DFT results

crystal & symmetry & system & theory & remark & result \\
\hline
beta-N$_{4}$Si$_{3}$ & - & technetium at the silicon position, charge +1, spin 1, about Cs symmetry, nucleus: Tc with 4 N at 1.83 to 1.92 Å, part of the defect and with the most spin & r2SCAN on HSE06 geometries & - & Voronoi atomic spin population ρ 1.341 electrons \\
cubic Y2O3 & Ia-3 & N on O's site, net spin 0 μB at charge +1 and 1 μB at charge 0 & DD-r2SCAN & one charge is never the lowest (negative U); the spin is unsure & generalised configuration coordinate offset ΔQ between the +1 and 0 charge states 5.57 amu^½ Å; maximum atomic displacement between charge states +1 and 0 0.81 Å \\